{"formula": "La3RhC4", "sg": "C2/m", "case": "(20-1) surface", "xc": "r2SCAN", "surface energy [J/m2]": 0.95}
{"formula": "Na₁₅CuMo₈O₃₂ (101̄1) surface", "sg": "#166", "xc": "r2SCAN", "surface energy [J/m2]": 0.54}
{"formula": "Hf₂CN (202̄1) surface", "sg": "#194", "xc": "r2SCAN", "surface energy [J/m2]": 2.33}
{"formula": "Pt₂As (101̄2) surface", "sg": "#194", "xc": "r2SCAN", "remark": "perhaps lowered by a distortion", "surface energy [J/m2]": 1.17}
{"formula": "Mg₅RhPd₅Pb (001) surface", "sg": "#119", "xc": "r2SCAN", "surface energy [J/m2]": 1.15}
{"formula": "NaCa₃AlAs₂Se₂ (102̄) surface", "sg": "#10", "xc": "r²SCAN+rVV10", "surface energy [J/m2]": 0.62}
{"formula": "Mg4AgP3", "sg": "Imm2", "case": "(031) surface", "xc": "r2SCAN", "surface energy [J/m2]": 0.69}
{"formula": "KBaHgSeSF (102) surface", "sg": "#59", "xc": "r²SCAN+rVV10", "surface energy [J/m2]": 0.36}
{"formula": "Ta2MnAl3", "sg": "P63/mmc", "case": "(11-20) surface", "xc": "r2SCAN", "surface energy [J/m2]": 2.15}
{"formula": "MnOs₂ (310) surface", "sg": "#63", "xc": "r2SCAN", "surface energy [J/m2]": 2.79}
{"formula": "LiWO₂ (021) surface", "sg": "#2", "xc": "r2SCAN", "surface energy [J/m2]": 1.74}
{"formula": "Ca₄Al₆O₁₂(O₂)", "sg": "#160", "case": "(0001) surface", "xc": "r2SCAN", "remark": "may be polar", "surface energy [J/m2]": 1.57}
{"formula": "Pb2As2O7", "sg": "C2/m", "case": "(001) surface", "xc": "r2SCAN", "remark": "perhaps lowered by a distortion", "surface energy [J/m2]": 0.27}
{"formula": "ZrPb₂ (213̄1) surface", "sg": "#180", "xc": "r2SCAN", "surface energy [J/m2]": 0.89}
{"formula": "PdZr₂N₃ (103̄) surface", "sg": "#11", "xc": "r2SCAN", "surface energy [J/m2]": 1.49}
{"formula": "β-nickel diarsenide (101) surface", "case": "ISPIN = 1", "xc": "r2SCAN", "surface energy [J/m2]": 0.72}
{"formula": "AgCu₂NbTe₄ (001) surface", "sg": "#111", "xc": "r²SCAN+rVV10", "surface energy [J/m2]": 0.49}
{"formula": "Ba₈Sb₂Te₂S₃ (111̄) surface", "sg": "#12", "xc": "r²SCAN+rVV10", "surface energy [J/m2]": 0.39}
{"formula": "Lu2Sn2O7", "sg": "Fd-3m", "case": "(111) surface", "xc": "r²SCAN+U", "remark": "may be polar", "surface energy [J/m2]": 1.56}
{"formula": "Ag₅CuV₂O₈ (112̄) surface", "sg": "#1", "xc": "r2SCAN", "surface energy [J/m2]": 0.47}
{"formula": "MgAlTaWN4", "sg": "Pmn21", "case": "(001) surface", "xc": "r2SCAN", "remark": "may be polar", "surface energy [J/m2]": 2.76}
{"formula": "Li₂Mg₂Hg₃Al₂S₉ (1̄42) surface", "sg": "#1", "xc": "r²SCAN+rVV10", "surface energy [J/m2]": 0.64}
{"formula": "MgNi₃Cu₂ (022̄1) surface", "sg": "#160", "xc": "r2SCAN", "surface energy [J/m2]": 1.76}
{"formula": "Mo₂COS (111) surface", "sg": "#63", "xc": "r2SCAN", "remark": "perhaps lowered by a distortion", "surface energy [J/m2]": 0.09}
{"formula": "GaNb4S8", "sg": "R3m", "case": "(11-23) surface", "xc": "r2SCAN", "surface energy [J/m2]": 0.62}
{"formula": "NiIrP₆ (110) surface", "sg": "#59", "xc": "r2SCAN", "surface energy [J/m2]": 1.26}
{"formula": "Co₃NiPt₅ (105) surface", "sg": "#107", "xc": "r2SCAN", "surface energy [J/m2]": 1.99}
{"formula": "Ba₆Lu₃Cu₄InO₁₀Se₄ (100) surface", "sg": "#8", "xc": "r2SCAN", "remark": "may be polar", "surface energy [J/m2]": 0.77}
{"formula": "KPb₃SnV₃O₁₂ (112̄0) surface", "sg": "#147", "xc": "r2SCAN", "surface energy [J/m2]": 0.35}
{"formula": "K₂Dy₄Cu₄S₉ (100) surface", "sg": "#12", "xc": "r2SCAN", "surface energy [J/m2]": 0.55}
{"formula": "Rh2SnAs", "sg": "P21/m", "case": "(011) surface", "xc": "r²SCAN+rVV10", "surface energy [J/m2]": 1.52}
{"formula": "AgZn₂GaO₄ (102) surface", "sg": "#121", "xc": "r2SCAN", "surface energy [J/m2]": 1.07}